Calculated properties

Q: What does DFT-PBEsol give for the band of the O-H stretch of hydrogen-bonded OH bonded to two Zr (one mode per cell) at the reacting site before the step O-HfCl3* + H2O → O-HfCl2(OH)* + HCl (earlier: HfCl4 binds at O-H and loses Cl as HCl) on hydroxylated monoclinic ZrO2(-111) (bridging OH density 4.5 nm⁻²) (A_cell = 1.3 nm²) (remark: not checked against measurements)?
A: The IR intensity per cell with the field normal to the surface is 59 km/mol.

Q: What does PBE0-D3(BJ)/SMD//B3LYP-D4 give for the Si–Si bond-breaking reaction of HF2⁻ with SiH3-SiH3, a cluster model for silicon, in water (etchant 1 mol dm⁻³, 1 additional explicit solvent water, associative mechanism) (remark: this method missed its lab check; the change with temperature is unreliable; with so few waters the barrier may be far off)?
A: The log10(k_Eyring/s⁻¹) per bond at 80 °C with 1 mol/L etchant is -3.0.

Q: What does DFT-r2SCAN give for Ni at the (11-23)[1-100] symmetric tilt grain boundary in hcp Ru (one solute atom per 0.83 nm²) (remark: this method missed its lab check)?
A: The lowest segregation energy, referenced to a substitutional site in bulk Ru (negative values favour segregation) is -0.38 eV.

Task: estimate the DD-r2SCAN result for the (P(Si)–B(Si)) defect complex in quartz (silicon(IV) oxide) [P3_221] (net spin moment: 1 μB for charge -1, 0 μB for charge -2, metastable defect configuration for charge -1) (remark: one charge is never the lowest (negative U); the pair isn't bound at some charges; such values missed their lab check).
Answer: vertical electron photoionization energy of the defect in charge state -2 6.11 eV and vertical emission energy for recombination of a valence band hole with the defect in charge state -2 4.47 eV